Within r2SCAN meta-GGA, Pb5Ge2Si3 (space group R3m) (lattice fixed to that of Sn5Ge2Si3) is found to have a ⟨dNN⟩ of 2.564 Å and a mean bond length between the Pb site and its 4 nearest neighbours of 2.749 Å.
Pb3Nb2O8 (lead niobium oxide) (space group R-3m) (lattice fixed to that of Ba3Nb2O8) was studied in HSE06 hybrid DFT, where its ⟨dNN⟩ equals 1.971 Å and its mean first-shell distance at the Pb site equals 2.599 Å.
Cu2Ni intermetallic (space group Cmcm) (lattice fixed to that of Cu2Al) was studied in r2SCAN meta-GGA, where its ⟨dNN⟩ equals 2.519 Å and its mean bond length between the Ni site and its 12 nearest neighbours equals 2.586 Å.
Within r2SCAN meta-GGA, CsRbZnSe (cesium rubidium zinc selenide) (space group F-43m) (lattice fixed to that of CsRbZnTe) is found to have a ⟨dNN⟩ of 3.815 Å and a mean bond length between the Se site and its 8 nearest neighbours of 3.815 Å.
Within r2SCAN meta-GGA, IrRhZnSn intermetallic (space group F-43m) (lattice fixed to that of IrRhZnGa) is found to have a ⟨dNN⟩ of 2.597 Å and a mean bond length between the Sn site and its 8 nearest neighbours of 2.597 Å.
Within r2SCAN+D3(BJ), ZrPb2S5Se (space group P3m1) (on the lattice of ZrSn2S5Se) is found to have a ⟨dNN⟩ of 2.632 Å and a mean bond length between the Pb site and its 6 nearest neighbours of 2.673 Å.
Within r2SCAN meta-GGA, TaRh2 (space group Cmcm) (on the lattice of TaPt2) is found to have a ⟨dNN⟩ of 2.630 Å and a mean bond length between the Rh site and its 12 nearest neighbours of 2.833 Å.
Within r2SCAN meta-GGA, chalcopyrite TlCuTe2 (lattice fixed to that of CuInTe2) is found to have a ⟨dNN⟩ of 2.628 Å and a mean bond length between the Tl site and its 4 nearest neighbours of 2.878 Å.
Within r2SCAN meta-GGA, ZnPbPAs (space group R3m) (on the lattice of ZnSnPAs) is found to have a ⟨dNN⟩ of 2.455 Å and a mean bond length between the Pb site and its 4 nearest neighbours of 2.642 Å.
Within r2SCAN meta-GGA, Rh4AgLi intermetallic (space group Pmmm) (shear strain of +2.4% between the [010] and [001] directions) is found to have a ⟨dNN⟩ of 2.528 Å, a shortest Li–X distance (X in the first shell) of 2.452 Å and a d_max from Li to its first coordination shell of 2.722 Å.
Within HSE06 hybrid DFT, MoCs2OBr5 (space group I4mm) (lattice fixed to that of Cs2MoOCl5) is found to have a ⟨dNN⟩ of 2.624 Å and a mean first-shell distance at the Br site of 2.581 Å.
GaInSSe (space group R3m) (on the lattice of ScInSSe) was studied in DFT (PBEsol), where its ⟨dNN⟩ equals 2.674 Å and its mean bond length between the Ga site and its 6 nearest neighbours equals 2.578 Å.
ScHfZr3 intermetallic (space group Cm) (+2.4% biaxial (001) strain at constant perpendicular cell length) was studied in r2SCAN meta-GGA, where its ⟨dNN⟩ equals 3.190 Å, its shortest Hf–X distance (X in the first shell) equals 3.216 Å and its d_max from Hf to its first coordination shell equals 3.299 Å.
Al2GeTe (space group I-42d) (+0.75% shear strain between [100] and [001]) was studied in r2SCAN meta-GGA, where its ⟨dNN⟩ equals 2.522 Å, its shortest Al–X distance (X in the first shell) equals 2.448 Å and its d_max from Al to its first coordination shell equals 2.752 Å.
rhombohedral Al4C3 (+2.4% strain along the [11-20] axis, no transverse cell relaxation) was studied in r2SCAN meta-GGA, where its ⟨dNN⟩ equals 1.967 Å, its shortest Al–X distance (X in the first shell) equals 1.918 Å and its d_max from Al to its first coordination shell equals 2.203 Å.
Within r2SCAN meta-GGA, Ba2N2F (space group C2/c) (+2% biaxial strain in the (001) plane, other dimensions held) is found to have a ⟨dNN⟩ of 2.095 Å, a shortest N–X distance (X in the first shell) of 1.285 Å and a d_max from N to its first coordination shell of 1.285 Å.
AlGa2P2As (space group I-4m2) (-2.25% biaxial (001) strain at constant perpendicular cell length) was studied in r2SCAN meta-GGA, where its ⟨dNN⟩ equals 2.349 Å, its shortest Ga–X distance (X in the first shell) equals 2.340 Å and its d_max from Ga to its first coordination shell equals 2.395 Å.
Lu6TeO12 (space group R-3) (lattice fixed to that of Y6TeO12) was studied in DFT (PBEsol), where its ⟨dNN⟩ equals 2.097 Å and its mean bond length between the Lu site and its 7 nearest neighbours equals 2.335 Å.
HfAuZn2 intermetallic (space group F-43m) (lattice fixed to that of HfPdZn2) was studied in r2SCAN meta-GGA, where its ⟨dNN⟩ equals 2.737 Å and its mean bond length between the Au site and its 8 nearest neighbours equals 2.737 Å.
Ga5P4Sb (space group I-4m2) (lattice fixed to that of In5P4Sb) was studied in r2SCAN meta-GGA, where its ⟨dNN⟩ equals 2.596 Å and its mean bond length between the Ga site and its 4 nearest neighbours equals 2.615 Å.
Within r2SCAN meta-GGA, Cd2GeS4 (space group I-42m) (lattice fixed to that of Co2GeS4) is found to have a ⟨dNN⟩ of 2.255 Å and a mean bond length between the Cd site and its 4 nearest neighbours of 2.429 Å.
LaZn3Si (space group I4mm) (on the lattice of LaZn3Al) was studied in r2SCAN meta-GGA, where its ⟨dNN⟩ equals 2.665 Å and its mean bond length between the Si site and its 5 nearest neighbours equals 2.566 Å.
Within r2SCAN meta-GGA, SrHgO2 (strontium mercury oxide) (space group P6_3/mmc) (lattice fixed to that of CaHgO2) is found to have a ⟨dNN⟩ of 2.037 Å and a mean bond length between the Sr site and its 6 nearest neighbours of 2.386 Å.
Within HSE06 hybrid DFT, Ga2Al3Sb2As3 (space group Cm) (+1% biaxial (001) strain at constant perpendicular cell length) is found to have a ⟨dNN⟩ of 2.514 Å, a shortest Ga–X distance (X in the first shell) of 2.476 Å and a d_max from Ga to its first coordination shell of 2.643 Å.
Within rev-vdW-DF2, AlNH2 (space group Cm) (lattice fixed to that of GaNH2) is found to have a ⟨dNN⟩ of 1.329 Å and a mean first-shell distance at the Al site of 1.620 Å.
Within r2SCAN meta-GGA, Ba2MgSb2 (barium magnesium antimonide) (space group Cmc2_1) (lattice fixed to that of Ba2MgBi2) is found to have a ⟨dNN⟩ of 3.173 Å and a mean first-shell distance at the Sb site of 3.379 Å.
Within r2SCAN meta-GGA, K2AcLaSe4 (space group P2/m) (on the lattice of K2AcLaS4) is found to have a ⟨dNN⟩ of 3.054 Å and a mean bond length between the Se site and its 6 nearest neighbours of 3.119 Å.
SrMgScPt2 (space group I-4m2) (on the lattice of SrMgTiPt2) was studied in r2SCAN meta-GGA, where its ⟨dNN⟩ equals 2.769 Å and its mean bond length between the Sc site and its 4 nearest neighbours equals 2.652 Å.
Ga6PSb5 (space group Pmm2) (lattice fixed to that of In6PSb5) was studied in r2SCAN meta-GGA, where its ⟨dNN⟩ equals 2.729 Å and its mean bond length between the Ga site and its 4 nearest neighbours equals 2.794 Å.
Within r2SCAN meta-GGA, Hf2TaVC4 (hafnium tantalum vanadium carbide) (space group I4/mmm) (lattice fixed to that of Hf2TaNbC4) is found to have a ⟨dNN⟩ of 2.264 Å and a mean bond length between the V site and its 6 nearest neighbours of 2.281 Å.
RbIrS2 (rubidium iridium sulfide) (space group R3m) (lattice fixed to that of CsIrS2) was studied in r2SCAN meta-GGA, where its ⟨dNN⟩ equals 2.664 Å and its mean bond length between the Rb site and its 16 nearest neighbours equals 3.703 Å.
TiO2-II (space group Pbcn) (-1.5% biaxial (001) strain at constant perpendicular cell length) was studied in r2SCAN meta-GGA, where its ⟨dNN⟩ equals 1.859 Å, its shortest Ti–X distance (X in the first shell) equals 1.859 Å and its d_max from Ti to its first coordination shell equals 2.058 Å.